ZnPd$_6$La$_2$ (P$\bar{3}$m1, No. 164); BEEF-vdW (remark: doubtful: it includes the strain energy of another functional's geometry); ΔH$_f$ -0.8 eV atom⁻¹
OsRb$_2$O$_4$ (I$\bar{4}$2m, No. 121); DFT-HSE06; ΔH$_f$ -1.3 eV atom⁻¹